Q: What does PBEsol give for L21 ZrCo2Ga?
A: The orbital moment of the most magnetic element is 0.018 μ_B.

Q: What does PBEsol give for ordered MnGe0.5Sn0.5 (P4/mmm) (on the lattice of Mn2GeAl)?
A: The orbital moment of the most magnetic element is 0.018 μ_B.

Task: estimate the WC result for YMnRh2 (P4/mmm).
Answer: orbital moment of the most magnetic element 0.024 μ_B

Q: What does PBEsol give for MnPdS2 (R-3m)?
A: The orbital moment of the most magnetic element is 0.009 μ_B.

Q: What does LDA give for Fe2Co2In (R-3m)?
A: The orbital moment of the most magnetic element is 0.059 μ_B, the polycrystalline Poisson's ratio ν (Hill average) is 0.344, the speed of sound (longitudinal, polycrystalline) is 5.561 km s⁻¹, the shear sound speed (polycrystalline) is 2.710 km s⁻¹ and the Debye temperature from elastic wave velocities is 395.8 K.

Task: estimate the LDA result for FePt2Ag (P4/mmm).
Answer: orbital moment of the most magnetic element 0.073 μ_B

Task: estimate the PBEsol result for FeCo2Ni (I-4m2) (-1.6% biaxial strain in the (001) plane).
Answer: orbital moment of the most magnetic element 0.048 μ_B, strain energy per atom 5.103 meV atom⁻¹ and mean biaxial stress (tension positive) -4.736 GPa

Q: What does PBEsol give for FeCo2Pd (P4/mmm)?
A: The orbital moment of the most magnetic element is 0.049 μ_B.

Task: estimate the PBEsol result for Rh2CoSn (I4/mmm).
Answer: orbital moment of the most magnetic element 0.121 μ_B

Q: What does PBEsol give for CoNi2Pd (P4/mmm) (+1% biaxial strain in the (001) plane)?
A: The orbital moment of the most magnetic element is 0.078 μ_B, the strain energy per atom is 1.676 meV atom⁻¹ and the mean biaxial stress (tension positive) is 2.249 GPa.

Task: estimate the LDA result for FePt (R-3m).
Answer: orbital moment of the most magnetic element 0.115 μ_B

Task: estimate the r2SCAN result for MnSn2 (I4/mcm) (remark: doubtful).
Answer: orbital moment of the most magnetic element 0.019 μ_B